Calculated properties

## F diffusion along the coincidence interface of Rh(111) with bcc Ta(110), domain matching at 6:5 surface unit cells, 19.5° twist, Ta carrying strains of -0.4% and -2.4%
DFT-PBEsol results
remark: the same calculation in r2SCAN missed its lab check; an idealized interface; metastable, as the host can rebuild around the defect
diffusion barrier of the F_RhV_Rh pair along [1-21]: 1.51 eV

## alpha-quartz SiO2 (space group P3221), S on O's site next to Sn on Si's site, charge -1, spin 1/2, about C1 symmetry, nucleus: Sn with 3 O at 1.98 to 2.01 Å and 1 S at 2.49 Å, part of the defect and with the most spin
r2SCAN on HSE06 geometries results
remark: the isotropic part lacks core polarization
¹¹⁹Sn isotropic hyperfine parameter: -13723 MHz
anisotropic part (A∥ − a)/2 of the ¹¹⁹Sn hyperfine interaction: -176 MHz

## Cl-adsorbed GaN(10-10) (θ = 4.1 Cl/nm², initially adsorbate-free surface), surface unit cell of 0.99 nm²
r2SCAN+rVV10 results
valence-band maximum (VBM) of the upper half-slab on the absolute vacuum scale: -6.77 eV
lowest unoccupied state in the upper half of the slab, referenced to the vacuum level: -4.73 eV

## tetragonal ordered In0.5Al0.5P (space group P-4m2, #115), substitutional Si impurity at the In site
r2SCAN with HSE06 band edges results
remark: this method missed its lab check
upper limit of the stable charge-state range: 1 e
lowest thermodynamically stable charge state: 0.00 e

## interstitial H at the interfaces of Si3N4 on both polar surfaces of GaN, interface 2: Si3N4 on the (000-1) N-terminated face of GaN, site 4.9 Å into the GaN, bonded to 1 N at q = +1, to 3 Ga at q = -1
HISS results
remark: one site in one model; the same calculation in HSE06 missed its lab check
(+1/-1) charge transition level above the VBM of GaN: 3.73 eV

## interstitial H near the amorphous SiO2/β-Ga2O3(-201) interface, depth of 1.5 Å in amorphous SiO2 from interface 2, 1 O neighbor(s) in charge state +1, 1 Ga neighbor(s) in charge state -1
DFT (r2SCAN) results
remark: one site in one model; one charge is only metastable; the H stays a proton, with its electrons on the stack's own atoms; the same calculation in HSE06 missed its lab check
defect transition energy (+1/0) measured upward from the top of the β-Ga2O3 valence band: 3.57 eV

## polar orthorhombic (Pca21) Hf0.5Zr0.5O2, (011)-oriented film at -1% epitaxial strain, biaxial, one Hf16Zr16O64 special quasirandom structure, uniform switching through the t-phase
HSE06 on r2SCAN+rVV10 geometries results
calculated electronic band gap (at the transition state): 6.03 eV

## additional N atom in a-Ti35Si22N43, in one cell, at the highest saddle of the easiest endless path, with nearby atoms Si 1.81, Ti 1.93, Ti 1.95, Si 1.98 Å away
DFT (r2SCAN) results
remark: a learned potential made the glass
atoms-in-molecules (AIM) net charge on the N atom: -1.99 e
approximate V̄_N per atom: 6.4 Å³
N-induced change in total cell magnetization: 1.26 μ_B
largest displacement of any host atom (here N): 1.12 Å

## splitting of surface-bound HI into hydrogen and iodine adatoms on the (0001) face of ruthenium already carrying 9.8 CO per square nanometer, 1.02 nm² surface supercell
rev-vdW-DF2 results
remark: this method missed its lab check on clean surfaces' barriers; the saddle is mainly another motion than the bond's breaking
forward activation barrier from the adsorbed reactant: 0.04 eV
reverse activation barrier from the separately adsorbed products: 1.72 eV

## corundum (Al2O3), interstitial Fe, charge state +1, 3 unpaired electrons, free-carrier scattering neglected, defect concentration 1 × 10²⁰ cm⁻³, directionally averaged
r2SCAN + T-matrix and Boltzmann transport results
remark: this method missed its lab check on dopants that give free carriers; the defect's scattering is probably a little low; leaves out scattering by the defect's spin or reorientation
lattice thermal conductivity κ_L at 300 K for a boundary mean free path of 20 nm: 10.5 W m-1 K-1
lattice thermal conductivity κ_L at 300 K for a boundary mean free path of 100 nm: 16.0 W m-1 K-1
lattice thermal conductivity κ_L at 300 K for a boundary mean free path of 1000 nm: 23.1 W m-1 K-1

## AlN(0001) with 3/4 ML of F (1 ML = one per top-layer Al atom), Mo atom (bonded to 2 O and 2 Cl, and to F of the surface) of intact adsorbed MoO2Cl2, adsorbate coverage of 1.00 per nm²
HSE06 ΔSCF on r2SCAN+rVV10 geometries results
remark: its lab check passed, but had no case like this; the slab has an unscreened polarization field; the slab's own field lowers the top's lines by roughly 0.55 eV against the substrate's; its calibration, in a metal, may not carry over; a bond of the surface opens; less sure, as electrons probably drifted into a level that the hole pulls down; functionals disagree widely; less sure for a transition metal in a compound
binding energy E_b of the molybdenum 3d5/2 level with respect to the vacuum level of the surface without adsorbates (calibrated to one measured line): 240.73 eV

## manganese at a Σ5 (001) twist boundary in body-centered cubic molybdenum, substituted for Mo, areal solute concentration 1.01 atoms/nm²
PBEsol + Landauer transport results
remark: the same calculation in r2SCAN missed its lab check on pure metals' clean boundaries; what a magnetic solute adds depends strongly on the functional; the functionals differ on the solute's moment; may not be converged
spin-resolved specific resistance (spin up): 2.17 fΩ m²
RA of the spin-down channel alone: 2.15 fΩ m²